DFT results

Compound & Symmetry & Method & Result \\
\hline
Ba2InN & Cmcm & r2SCAN+rVV10 & average net Bader charge per Ba atom 1.21 e; average net Bader charge per In atom -0.65 e; average net Bader charge per N atom -1.77 e \\
Ca$_3$Pt$_2$Ga$_4$ & C2/m & r²SCAN & DOS at E$_F$ with SOC 0.49 per eV per atom \\